compound & symmetry & functional & volume [Å³/atom] \\
\hline
Ga$_{2}$AlP$_{2}$Sb & Cm & r²SCAN & 22.9 \\
MgTi$_{2}$O$_{4}$ & Cmcm & HSE06 & 9.7 \\
AgAuTa$_{2}$S$_{6}$ & C2/m & r²SCAN & 18.7 \\
ScSeS & C2/m & PBEsol & 21.4 \\
Ca$_{3}$Zn & Pnma & r²SCAN & 34.4 \\
Cu$_{2}$CdSnSSe$_{3}$ & Cm & r²SCAN & 23.7 \\
Fe$_{3}$Pt$_{2}$Ni & P4/mmm & r²SCAN & 13.1 \\
In2Al2As3Sb & Cm & r²SCAN & 27.0 \\
Ta$_{3}$Mo & C2/m & r²SCAN & 17.4 \\
Pd$_{5}$Ni$_{4}$ & Immm & PBEsol & 12.9 \\
Pb4Se3Te & P21/m & PBEsol & 29.5 \\
ordered PbS$_{0.75}$Se$_{0.25}$ & P2$_{1}$/m & PET-OMat-S (machine-learned potential) & 27.8 \\
Y$_{3}$Zn$_{2}$Al$_{3}$ & Cmcm & MACE-MPA-0 (machine-learned potential) & 22.0 \\
ordered Hf$_{0.5}$Zr$_{0.5}$Pd$_{2}$In & P-6m2 & PET-MAD-S 1.6 (machine-learned potential) & 18.3 \\
Mn2SnS6 & C2/m & rVV10 & 20.0 \\
Ni$_{2}$CuIn$_{2}$ & P3m1 & PBEsol & 15.6 \\